Zr2RuSi2 (Immm), +1% strain applied along the [001] axis by r2SCAN => density of states within about 0.2 eV of the Fermi energy 0.518 states/eV per atom, E(ε) − E(0) 1.493 meV atom⁻¹, σ (uniaxial, tension positive) 2.814 GPa
beta1-Cu3Al, +1.5% strain applied along the [111] axis by r2SCAN+D3(BJ) => density of states within about 0.2 eV of the Fermi energy 0.253 states/eV per atom, average Fermi velocity 12.23 10⁵ m/s, E(ε) − E(0) 2.362 meV atom⁻¹, σ (uniaxial, tension positive) 4.308 GPa
MnCo2Al4 (R-3m) by PBEsol (remark: not the ground state) => density of states within about 0.2 eV of the Fermi energy 0.427 states/eV per atom, spin polarization near the Fermi level -16.46 %, G_VRH 85.33 GPa, Young's modulus E in the Hill approximation 214.9 GPa, elastic modulus C11 277.9 GPa, elastic modulus C12 116.2 GPa
Ti2Rh (I4/mmm) by HSE06 => density of states within about 0.2 eV of the Fermi energy 0.327 states/eV per atom, average Fermi velocity 5.465 10⁵ m/s
Ag2Cu (I4/mmm) by HISS => density of states within about 0.2 eV of the Fermi energy 0.218 states/eV per atom, average Fermi velocity 13.29 10⁵ m/s
W2GaC (P6_3/mmc), at 3 gigapascals by AM05 => density of states within about 0.2 eV of the Fermi energy 0.511 states/eV per atom
hexagonal tantalum diboride, -2% strain applied along the [11-20] axis by MS2 => density of states within about 0.2 eV of the Fermi energy 0.334 states/eV per atom, average Fermi velocity 8.856 10⁵ m/s
SnGe2 (P-3m1), under biaxial strain of -1% in the (0001) plane by HSE12 => density of states within about 0.2 eV of the Fermi energy 0.013 states/eV per atom, E(ε) − E(0) 2.464 meV atom⁻¹, average in-plane stress (tensile positive) -1.520 GPa